Calculated properties

DFT (PBEsol) run on YNbSi (P4/nmm), (100) surface, 7.9 Å film finished: work function = 3.62 eV
DFT (r2SCAN) run on Hf2Pt3Pd, (110) film, about 7 Å thick, with Ni for the outermost Pd finished: work function = 4.46 eV
DFT (PBEsol) run on Ba3Au (R-3m), (11-20)-oriented surface, slab thickness = 6.9 Å finished: work function = 2.48 eV
DFT-LDA run on MgSc2Se (R-3m), (11-20) surface, 3.6 Å film finished: work function = 3.71 eV
DFT (PBEsol) run on ScZr3Ru4 (R-3m), (10-10) surface, 6.6 Å film finished: work function = 3.60 eV
r²SCAN+SOC run on Sr3BiS4 (I4/mmm), (100)-oriented surface, slab thickness = 15.0 Å finished: work function = 2.54 eV
DFT (PBEsol) run on EuIn4, (110)-oriented film, thickness ≈ 9 Å, Sn substituted for the outermost In finished: work function = 3.78 eV
DFT (r2SCAN) run on CrRh2, (10-10)-oriented film, thickness ≈ 12 Å, Pt substituted for the outermost Rh (remark: doubtful) finished: work function = 4.91 eV
hybrid DFT (HSE06) run on Co2Pt2NiAl (C2/m), (010)-oriented surface, slab thickness = 5.5 Å (remark: doubtful: the cells may be in different spin or electronic states, so their differences needn't come from the stated change) finished: work function = 4.63 eV
DFT (r2SCAN) run on AuCoS2 (P2/c), (010) surface, 9.9 Å film finished: work function = 5.11 eV
hybrid DFT (HSE06) run on V3Mo3Si2 (R32), (10-10)-oriented surface, slab thickness = 9.7 Å finished: work function = 4.13 eV
HSE12 run on CoNi2Zn (I4/mmm), (100)-oriented surface, slab thickness = 3.5 Å (remark: doubtful: the cells may be in different spin or electronic states, so their differences needn't come from the stated change) finished: work function = 4.17 eV
N12 run on Sc6RuGe2 (P-62m), (10-10) surface, 6.2 Å film finished: work function = 2.78 eV
DFT-LDA run on Ca6NiAs2 (P-62m), (10-10)-oriented surface, slab thickness = 13.6 Å finished: work function = 2.45 eV
DFT (r2SCAN) run on ScAuZnAl, (110) film, about 9 Å thick finished: work function = 4.23 eV
DFT (r2SCAN) run on Mg2CoSn (P63/mmc), (0001)-oriented surface, slab thickness = 8.6 Å (remark: doubtful) finished: work function = 2.99 eV
hybrid DFT (HSE06) run on Pt5PdCu6 (P2/m), (001)-oriented surface, slab thickness = 13.0 Å finished: work function = 5.26 eV
WC run on BaAuSn (P-6m2), (11-20)-oriented surface, slab thickness = 7.3 Å finished: work function = 2.98 eV
DFT (r2SCAN) run on AuCu2Zn (I-4m2), (100)-oriented surface, slab thickness = 9.4 Å finished: work function = 4.53 eV
DFT (r2SCAN) run on Ta4Co5 (I4/mmm), (100)-oriented surface, slab thickness = 16.0 Å finished: work function = 3.99 eV
DFT (r2SCAN) run on MnPd4Cu4 (I4/mmm), (100)-oriented surface, slab thickness = 7.9 Å finished: work function = 4.66 eV
DFT (r2SCAN) run on Pd6ZnSi (I4/mmm), (100)-oriented surface, slab thickness = 6.1 Å finished: work function = 5.02 eV
DFT (r2SCAN) run on Zr2ZnAl (Amm2), (010)-oriented surface, slab thickness = 5.0 Å finished: work function = 3.29 eV
hybrid DFT (HSE06) run on ZrAg2 (I4/mmm), (100)-oriented surface, slab thickness = 8.8 Å finished: work function = 3.87 eV
r²SCAN+SOC run on CaYPt2 (Fm-3m), (110)-oriented surface, slab thickness = 7.3 Å finished: work function = 3.24 eV
DFT (r2SCAN) run on MgCuP (P-62m), (10-10)-oriented surface, slab thickness = 5.4 Å finished: work function = 3.57 eV
hybrid DFT (HSE06) run on TiVRhGa (F-43m), (110) surface, 4.3 Å film (remark: doubtful: this k-mesh is coarse for a metal) finished: work function = 4.31 eV
r²SCAN+SOC run on LuPtP (P-6m2), (11-20)-oriented surface, slab thickness = 8.1 Å finished: work function = 4.10 eV
DFT (PBEsol) run on MgLaCu2Ga2 (P-3m1), (10-10)-oriented surface, slab thickness = 11.0 Å finished: work function = 4.29 eV
mBEEF run on InAu2SbBi2 (R3m), (11-20)-oriented surface, slab thickness = 7.1 Å finished: work function = 4.47 eV
DFT (PBEsol) run on PdCuZnAl, (110) film, about 11 Å thick, with Ga for the outermost Al finished: work function = 4.81 eV
DFT (PBEsol) run on Hf3Nb2C3N2 (I4/mmm), (110)-oriented surface, slab thickness = 9.0 Å finished: work function = 3.11 eV